Simulation summary

Task: estimate the PET-OMAD-S (machine-learned potential) result for As1 K1 Mg1 in P4/nmm, No. 129.
Answer: formation energy per atom -0.69 eV atom⁻¹

Q: What does PET-OMat-S (machine-learned potential) give for LaFe2SbAs in Cmcm?
A: The formation energy per atom is -0.48 eV atom⁻¹.

Q: What does DFT (PBEsol) give for Al8 Au3 Ni1 in Pm-3m, No. 221?
A: The formation energy per atom is -0.46 eV atom⁻¹.

Task: estimate the DFT (PBEsol) result for Ag1 Ca1 Cu1 La1 in F-43m, No. 216.
Answer: formation energy per atom -0.17 eV atom⁻¹

Task: estimate the hybrid DFT (HSE06) result for Ag2 Ba4 C1 Co2 N1 in I4/mmm, No. 139.
Answer: formation energy per atom 0.01 eV atom⁻¹

Task: estimate the DFT (PBEsol) result for HfNb3Ru2Zn2 in I4mm.
Answer: formation energy per atom -0.15 eV atom⁻¹

Q: What does rMS-RPBEl give for C1 Hf2 N2 V1 in Imm2, No. 44 (remark: not the ground state; doubtful: it includes the strain energy of another functional's geometry)?
A: The formation energy per atom is -1.17 eV atom⁻¹.

Q: What does MACE-MPA-0 (machine-learned potential) give for RuCuZnSn in F-43m?
A: The formation energy per atom is 0.02 eV atom⁻¹.

Q: What does optB88-vdW give for In2 S2 Se1 in Immm, No. 71?
A: The formation energy per atom is -0.53 eV atom⁻¹.

Task: estimate the hybrid DFT (HSE06) result for Nb2GaC (niobium gallium carbide) in R3m, No. 160.
Answer: formation energy per atom -0.68 eV atom⁻¹

Q: What does WC give for Lu2HfN3 in P-3m1 (remark: doubtful: it includes the strain energy of another functional's geometry)?
A: The formation energy per atom is -2.22 eV atom⁻¹.

Q: What does N12 give for In5PAsSb3 in Imm2 (remark: doubtful: it includes the strain energy of another functional's geometry)?
A: The formation energy per atom is -0.06 eV atom⁻¹.

Q: What does AM05 give for Hf5 Sc1 in P-62m, No. 189 (remark: doubtful: it includes the strain energy of another functional's geometry)?
A: The formation energy per atom is 0.00 eV atom⁻¹.

Task: estimate the PET-OMat-S (machine-learned potential) result for ordered W0.25Mo0.75N in Cmm2, No. 35.
Answer: formation energy per atom -0.36 eV atom⁻¹

Task: estimate the DFT (PBEsol) result for Al5 La3 Ni1 in P-62m, No. 189.
Answer: formation energy per atom -0.43 eV atom⁻¹

Task: estimate the DFT (PBEsol) result for Cu1 Rh3 in P4/mmm, No. 123.
Answer: formation energy per atom 0.05 eV atom⁻¹